DFT results

## Al-doped m-ZrO₂ (P21/c), 12.5 cat% Al, with 3.12% compensating O vacancies, clamped to the polar phase's (111) plane at +2% biaxial strain, in its own lowest orientation, one quasi-random Zr28Al4O62 cell
r2SCAN+rVV10 results
average transverse effective charge Z*_T of Al: 3.40 e
average transverse effective charge Z*_T of Zr: 5.20 e
average transverse effective charge Z*_T of O: -2.57 e